{"compound": "IrRhGe4", "space_group": "I41/amd", "system": "(110) surface, 8.3 Å film", "method": "r2SCAN+SOC", "density of electronic states g(E) within roughly 0.2 eV on either side of the Fermi level [states/eV per atom]": 0.489}
{"compound": "Ni₅Ta", "space_group": "C2/m", "method": "r2SCAN+rVV10", "density of electronic states g(E) within roughly 0.2 eV on either side of the Fermi level [states/eV per atom]": 0.773}
{"compound": "Ag₄Pt₇(001) surface", "space_group": "C2/m", "system": "thickness t = 20.1 Å", "method": "SG4", "density of electronic states g(E) within roughly 0.2 eV on either side of the Fermi level [states/eV per atom]": 0.860}
{"compound": "Hf6CoPd2", "space_group": "Amm2", "system": "(010) surface, 13.7 Å film", "method": "HSE06 hybrid DFT", "density of electronic states g(E) within roughly 0.2 eV on either side of the Fermi level [states/eV per atom]": 0.716}
{"compound": "MgSr₈Ba₂(110) surface", "space_group": "C2/m", "system": "thickness t = 18.2 Å", "method": "HSEsol", "density of electronic states g(E) within roughly 0.2 eV on either side of the Fermi level [states/eV per atom]": 1.135}
{"compound": "Pd₂TmSi₂", "space_group": "I4/mmm", "method": "DFT (PBEsol)", "density of electronic states g(E) within roughly 0.2 eV on either side of the Fermi level [states/eV per atom]": 2.148, "spin polarization near EF [%]": -73.89, "max. atomic spin moment ms [Bohr magnetons]": 1.399}
{"compound": "Ni₅Sc₄Ca", "space_group": "P4/mmm", "method": "optB88-vdW", "density of electronic states g(E) within roughly 0.2 eV on either side of the Fermi level [states/eV per atom]": 0.619}
{"compound": "Ni₄Pt₂Co(11-20) surface", "space_group": "R3m", "system": "thickness t = 6.5 Å", "method": "r2SCAN meta-GGA", "density of electronic states g(E) within roughly 0.2 eV on either side of the Fermi level [states/eV per atom]": 0.794, "spin polarization near EF [%]": -62.20, "max. atomic spin moment ms [Bohr magnetons]": 2.160}